First-principles data

Q: What does RPBE give for Zr$_2$Ta$_3$C$_5$ [R-3m] ((0001) biaxial strain, ε = -2.4%)?
A: The calculated energy band gap is 0.00 eV.

Task: estimate the GGA-PBEsol result for Cd$_4$HgSSe$_4$ [R3m] (at 2 GPa).
Answer: cell volume per atom 26.7 A^3/atom

Q: What does GGA-PBE give for TiSnO4 [I-4m2]?
A: The softest optical mode frequency at q = 0 (negative if unstable) is 72.66 1/cm, the mean clamped-ion dielectric constant is 5.380, the mean long-wavelength refractive index is 2.320 and the birefringence (n$_e$ − n$_o$) is -0.074.

Q: What does HSE06@PBE give for RbNaCO$_3$ [P3m1]?
A: The calculated smallest direct gap is 4.722 eV.

Task: estimate the HSE06@PBE result for Ga2GeSiO7 [Cm].
Answer: calculated smallest direct gap 4.226 eV

Q: What does HSE give for Gd$_2$GaAlO$_6$ [R3]?
A: The calculated energy band gap is 5.68 eV.

Q: What does MACE-MPA-0 (machine-learned potential) give for SrZnAl$_2$As [P3m1]?
A: The softest optical mode frequency at q = 0 (negative if unstable) is 54.75 1/cm.

Task: estimate the MACE-MPA-0 (machine-learned potential) result for Ta$_2$Se$_5$ [Pmm2].
Answer: cell volume per atom 26.4 A^3/atom

Task: estimate the LDA result for Cd$_2$ZnTe$_3$ [Imm2].
Answer: compression modulus 48 GPa

Task: estimate the GGA-PBE result for AlGaNAs [Pmm2].
Answer: mass per unit volume 4.646 g cm⁻³, mean nearest-neighbour (NN) spacing 2.114 Å, lattice parameter a 3.507 Å, unit cell dimension b 3.682 Å, lattice parameter c 5.137 Å and mean Al-site bond distance (CN = 2) 1.970 Å

Task: estimate the PBE+U result for NiTlFeO$_4$ [Pnma].
Answer: formation energy from the elements -1.24 eV/atom

Task: estimate the PW91 result for Pb$_2$TiSnO$_6$ [P4/mmm] (remark: doubtful).
Answer: electron effective mass m* 0.73 m0

Task: estimate the revTPSS result for a sheet of As4P3Br3 (+2.4% uniaxial strain along a shortest lattice vector) (remark: doubtful).
Answer: valence band maximum below the vacuum level 5.46 eV

Q: What does LDA give for LuFeBC [P4mm] (remark: doubtful: it includes the strain energy of another functional's geometry)?
A: The formation energy from the elements is -0.27 eV/atom.

Q: What does vdW-DF give for BVO$_4$ [I-4] (remark: doubtful)?
A: The hole eff. mass (directional harmonic avg.) is 2.788 m0.

Task: estimate the HSE result for Ge$_2$SiN$_4$ [Cc] (under uniaxial strain of -1% in the [010] direction).
Answer: calculated smallest direct gap 4.401 eV